Computed values

| Crystal | Space group | Method | Remark | Total magnetic moment per atom [μB per atom] |
|---|---|---|---|---|
| tetragonal Hf₈N₅ | P4̄m2 | DFT-r2SCAN | - | 0.00 |
| orthorhombic Zr₂CuAl₅ | Pbam | DFT-r2SCAN | - | 0.00 |
| tetragonal Zr₅MoZn₄ | P4/mmm | DFT-r2SCAN | - | 0.00 |
| tetragonal Hf₄AgZn | P4/mmm | DFT-r2SCAN | - | 0.00 |
| Zr6NiGa2 | P-62m | DFT-r2SCAN | the magnetic order is undecided | 0.08 |
| Li2HfF6 | P-31m | DFT-r2SCAN | - | 0.00 |
| Ni2HfSb | P63/mmc | DFT-PBEsol | - | 0.00 |
| SrGeS3 | P21/c | r2SCAN+rVV10 | - | 0.00 |